First-principles data

compound, symmetry, case, method, result
In2NP, P-4m2, -, LDA, computed band gap 0.00 eV
Rb, Im-3m, "+2.4% biaxial strain in the (111) plane, other dimensions held", vdW-DF-cx, in-plane ρ0 × λ (⊥ c) 22.60 10⁻¹⁶ Ω m²; c-axis resistivity scaling figure of merit (ρ0λ) 22.79 10⁻¹⁶ Ω m²; strain energy Es 3.854 meV/atom; average in-plane stress (tensile positive) 0.359 GPa